DFT results

- reduced-density amorphous InGaZnO$_4$ (ρ = 5.24 g cm⁻³), O atom (bonded to 1 In and 2 Ga; 2.48 Å from the defect) at interstitial H (charge -1; as H on metal; nearest metals Ga at 1.6 Å, Ga at 1.8 Å, Ga at 2.6 Å, Zn at 2.7 Å and Zn at 3.4 Å): r2SCAN meta-GGA (remark: such values missed their lab check; a learned potential made the glass; usually not the lowest form at this charge) ¹⁷O quadrupole coupling C_Q (eQV_zz/h) 5.23 MHz, η (EFG) 0.26